Computed values

We ran HSE06-D3(BJ)//r²SCAN+rVV10 on the etch step (*O)3SiF + CF4(g) → (*O)2SiF2 + *OCF3 (CF4 breaking the Si-O back bond) on amorphous SiO$_2$ with a surface OH density of 4.1 nm⁻² (Si center, neighbors before reaction F (1.56 Å), O (1.61 Å), O (1.62 Å) and O (1.63 Å), scission of the 1.63 Å bond, 1.45 nm² cell) (remark: not checked against measurements; one patch of a glass that a learned potential made; one site of one small amorphous model; the surface is metastable, as it has a lower form) and found that its E$_{ads}$ of the reactant (negative if bound) is -0.50 eV and its reaction energy from separated reactants to product is -1.60 eV.

We ran HSE06-D3(BJ)//r²SCAN+rVV10 on the ligand transfer F* + TiCl4 → Cl* + TiFCl3, which hands Cl to a top Zn atom (originally bonded to 5 F) on ZnF$_2$(110) surface (simulation cell with a 1.65 nm² cross-section parallel to the surface) (remark: not checked against measurements) and found that its reactant adsorption energy before reaction (negative means binding) is -1.44 eV, its energy change of reaction, separated reactants to products after desorption is -0.40 eV, its ΔE$_{rxn}$ (separated reactants → adsorbed products, before desorption) is -0.70 eV and its product desorption energy is 0.30 eV.